First-principles data

## TcIn3Ba4O12 [#229]
r²SCAN results
cell volume per atom: 15 Å^3/atom

## Ag3TaS4 [P-43m]
r²SCAN results
electronic contribution to the dielectric constant from r2SCAN: 4.41

## Fr3SbTe3 [#198]
r2SCAN+D4 results
total magnetic moment per atom: 0.0 μ_B/atom

## LiPd2Si [Fm-3m], (110) surface, slab: large
RPBE results
E_ads(H) from RPBE: -0.33 eV
*CO adsorption energy ΔE from RPBE: -0.83 eV
ΔE_H* − ΔE_CO* from RPBE: 0.50 eV

## Hf17Ge18 [#4], (001) surface
the study of adsorption in HSE06 (starting from r2SCAN's structures) results
E_ads(N) from HSE06: -0.98 eV

## AlBiSr2O6 [#14]
r²SCAN results
E_f: -2.5 eV/atom

## CoMnTi [#74], (121) surface
r²SCAN results
surface formation energy: 2.3 J/m^2

## YLaO2 [#166]
PBEsol results
mass per unit volume: 5.31 g/cc
decomposition energy (negative if stable): 125 meV atom⁻¹
total density of states (TDOS) at E_F: 0.16 per eV per atom

## GaBeAsTe [#31], (010) surface, against: water
band alignment (HSE06, as a correction to r2SCAN+rVV10) results
HER driving force of conduction-band electrons at pH 7 from HSE06: 0.87 eV
band-edge overpotential for oxygen evolution χ(O₂) at pH 7 (HSE06): 0.11 eV
HSE06 limiting driving force for water splitting at pH 7 on the most stable surface: 0.11 eV

## Ag2CdGeTe4 [I-42m]
r2SCAN+rVV10 results
incompressibility: 46 GPa

## In3Au2AgO6 [#12], (31-1) surface
r2SCAN+rVV10 results
surface formation energy: 1.0 J/m^2

## AlMo8Si15 [#99]
r²SCAN results
shear elastic modulus: 183 GPa
Young's modulus: 427 GPa

## CoWB [#62], (013) surface, without spin polarization
r²SCAN results
surface formation energy: 3.7 J/m^2

## Zr2Hf6N [#225]
r²SCAN results
total magnetic moment per atom: 0.0 μ_B/atom

## MnBe2N2 [#164]
r²SCAN results
total magnetic moment per atom: 0.0 μ_B/atom

## Au3LaO6 [#15]
r²SCAN results
cell volume per atom: 15 Å^3/atom

## CuYBaTe3 [#63]
HSE06 results
calculated minimum direct energy gap: 1.52 eV
calculated E_gap with SO coupling: 0.95 eV

## CsTlSe2H2 [#87]
r2SCAN+rVV10 results
total magnetic moment per atom: 0.0 μ_B/atom

## TcMo3V4 [#166], (10-11) surface
r²SCAN results
surface formation energy: 3.3 J/m^2

## Nb4AlLaSr3SiO14 [#4]
HSE06 results
calculated minimum direct energy gap: 2.50 eV

## TiPbTeO6 [#149]
r²SCAN results
incompressibility: 105 GPa

## CuCd15Ge15BiAs32 [P-4]
r²SCAN results
total magnetic moment per atom: 0.0 μ_B/atom

## MnRhPdGa [P21/m], (12-2) surface
r²SCAN results
work function: 4.7 eV

## InP6N11 [#12]
DD-r2SCANH with spin-orbit coupling results
DD-r2SCANH minimum direct gap minus fundamental gap: 0.24 eV

## CuLa3O2S3 [#62], V_{Cu}⁰
r²SCAN results
ΔM_tot per vacancy: 0.00 μ_B

## V2LaN4 [#63]
r²SCAN results
mass per unit volume: 6.47 g/cc
decomposition energy (negative if stable): 222 meV atom⁻¹
atomization energy per atom: 5.72 eV/atom
total density of states (TDOS) at E_F: 0.34 per eV per atom

## Zr4TiGe3 [I4/mcm], (100) surface
r²SCAN results
work function: 3.9 eV

## Sc4Au3AgO8 [#166]
HSE06 results
cell volume per atom: 14 Å^3/atom

## rock-salt YS [Fm-3m]
r2SCAN+rVV10 results
mass per unit volume: 4.81 g/cc
decomposition energy (negative if stable): -35 meV atom⁻¹
atomization energy per atom: 6.02 eV/atom
total density of states (TDOS) at E_F: 0.44 per eV per atom
lab value: density 4.92 g/cm³ (cubic)

## Ga3ZnHgAs3Se2 [#8]
r2SCAN+rVV10 results
cell volume per atom: 24 Å^3/atom

## Bi3AsSe3 [#11]
r2SCAN with spin-orbit coupling results
E_inv (r2SCAN, negative for inverted bands): 0.18 eV

## ordered Mg0.875Cd0.125CuP [#6]
HSE06 results
calculated E_gap with SO coupling: 0.36 eV